First-principles data

yttrium- and gallium-doped Pca2_1 Hf0.5Zr0.5O2 with the two dopants on 6.25% and 6.25% of the cation sites respectively and 3.12% of the O sites vacant for charge compensation, fully relaxed Hf14Zr14Y2Ga2O62 supercell, one special quasi-random structure by r²SCAN+rVV10 -> V/N_cation 33.73 Å^3, mean polar displacement of the anions from their fluorite sites 0.247 Å
the gas-phase abstraction MoO2Cl2 + CH3 → MoO2Cl + CH3Cl by ωB97X-D3(BJ) -> doublet TS entropy relative to isolated reactants (T = 298 K, p = 1 bar) -127.4 J/(mol K), ΔZPE‡ (doublet, relative to separated reactants) 10.5 kJ mol⁻¹
Ne–Ir pair (neutral atoms, isolated), lowest potential curve found, separated-atom asymptote set to zero by scalar-relativistic ωB97M-V (remark: not checked against measurements) -> interaction energy at a separation of 0.6 Å 619.2 eV, interaction energy at a separation of 0.7 Å 354.3 eV, interaction energy at a separation of 0.8 Å 213.8 eV
thermal ALD of CuAl2 on Al-terminated θ-CuAl2(001) from Cu(acac)2, then AlH(CH3)2, doses: 10 Pa for 2 s then 100 Pa for 10 s, with 5 s purges, acac: acetylacetonate by a mean-field microkinetic model on optB88-vdW//rev-vdW-DF2 (worse than guessing on published processes) (remark: this model missed its lab check; the precursor already loosens a ligand as it lands; the model has no sink for the precursor's carbon, so any that stays limits growth; saturation is unsure, as dense layers rebuild the surface; the cycles deposit an excess of the co-reactant's metal, with solid Al2O3 favoured; the co-reactant alone keeps depositing its own metal) -> net Al atom uptake per ALD cycle at 200 °C 17 atoms/nm², net Cu atom uptake per ALD cycle at 200 °C 0.073 atoms/nm², net Al atom uptake per ALD cycle at 300 °C 920 atoms/nm², net Cu atom uptake per ALD cycle at 300 °C 0.00 atoms/nm², net Al atom uptake per ALD cycle at 400 °C 9400 atoms/nm², net Cu atom uptake per ALD cycle at 400 °C 0.00 atoms/nm²
gas-phase dissociative electron attachment e⁻ + SiF3(OiPr) → SiF2(OiPr)⁻ + F by PBE0-D3(BJ)//ωB97X-D3(BJ) (remark: not checked against measurements) -> 0 K thermochemical limit for the reaction 4.85 eV
amorphous SiO2 with 4.1 OH per nm², Cl atom (in Cl2Ta; bonded to Ta; accepting an H bond from O) of the adsorbed product of the step O-H* + (O)2TaCl3* → (O)3TaCl2* + HCl (earlier: TaCl5 binds at O-H and loses Cl as HCl, then the grafted group loses Cl as HCl to another O-H), coverage 0.69 per nm² by r²SCAN ΔSCF on r²SCAN+rVV10 geometries (remark: not checked against measurements; one small patch, and a learned potential made the glass; the surface is metastable, as it has a lower form; the product may have lower forms) -> Cl 2p3/2 binding energy shift relative to the average over inequivalent Cl atoms bonded to Ta in gas-phase TaCl5 -1.01 eV, initial-state part of the Cl 2p3/2 shift (relative to Cl bonded to Ta in gaseous TaCl5, the mean over its unlike such atoms) -0.61 eV, final-state (screening) part of the Cl 2p3/2 shift (relative to Cl bonded to Ta in gaseous TaCl5, the mean over its unlike such atoms) -0.40 eV
Si2Cl6 on Co/Si-terminated CoSi2(110) by optB88-vdW//rev-vdW-DF2 (remark: the same calculation in rev-vdW-DF2 missed its lab check on binding energies) -> Gibbs free energy change on adsorption (harmonic) at 200 °C and 10 Pa 0.57 eV, Gibbs free energy change on adsorption (harmonic) at 300 °C and 10 Pa 0.83 eV, Gibbs free energy change on adsorption (harmonic) at 400 °C and 10 Pa 1.08 eV
gas-phase dissociative electron attachment e⁻ + WO2(OEt)2 → WO(OEt)2 + O⁻ by PBE0-D3(BJ)//ωB97X-D3(BJ) (remark: not checked against measurements) -> 0 K thermochemical limit for the reaction 5.55 eV
c-silicon, C interstitial defect, lowest-energy configuration for each charge state by HSE06 hybrid DFT -> (1+/0) charge transition level above the VBM 0.30 eV, pressure dependence of the (+1/0) level above EV, d(ET − EV)/dP -10 meV/GPa, pressure coefficient of EC − ε(+1/0) -8 meV/GPa [experiment: Si (Fd-3m): defect level above the valence band = 0.28 eV (for C, donor, interstitial carbon (split-interstitial))]
K–Y pair (neutral atoms, isolated), most stable electronic state found by scalar-relativistic r²SCAN -> E(next) − E(lowest) for the electron configurations found at R = 2 Å 0.35 eV, E(next) − E(lowest) for the electron configurations found at R = 2.2 Å 0.51 eV, E(next) − E(lowest) for the electron configurations found at R = 2.4 Å 0.57 eV, E(next) − E(lowest) for the electron configurations found at R = 2.6 Å 0.53 eV, E(next) − E(lowest) for the electron configurations found at R = 2.8 Å 0.45 eV, E(next) − E(lowest) for the electron configurations found at R = 3 Å 0.34 eV
bare Cu(100) substrate, ordered monolayer of the alkyne C10H18 (R-C≡CH → RCC* + ½ H2, R = octyl), 2-molecule cell, 4.51 molecules/nm² by optB88-vdW on rev-vdW-DF2 geometries (remark: not checked against measurements; noisy by about 0.05 eV) -> substrate workfunction (WF) before SAM deposition 4.83 eV
a-Si3N4 with 4.3 NH2/nm² and 4.3 NH/nm², reaction N-H* + AlCl3 → N-AlCl2* + HCl, A = 1.16 nm², P = 10 Pa by transition-state theory on ωB97M-V//r²SCAN+rVV10 (remark: r2SCAN+rVV10 missed its lab check on sticking probabilities; its edge-sharing tetrahedra may be unusually reactive; one patch of a glass that a learned potential made; the adsorbed by-product has given its proton to another atom; the slab has a lower form) -> log₁₀ of the net reaction rate per surface site (s⁻¹) at 150 °C, side reactions ignored -1.4, log₁₀ of the net reaction rate per surface site (s⁻¹) at 250 °C, side reactions ignored 1.4, log₁₀ of the net reaction rate per surface site (s⁻¹) at 350 °C, side reactions ignored 3.2, log₁₀ of the net reaction rate per surface site (s⁻¹) at 450 °C, side reactions ignored 4.0